PBE0-D3(BJ)//ωB97X-D3(BJ) run on electron-induced dipolar dissociation of gaseous TaHF3 into F⁻ and TaHF2⁺ (remark: not checked against measurements) finished: thermochemical reaction threshold ΔE(0 K) = 10.83 eV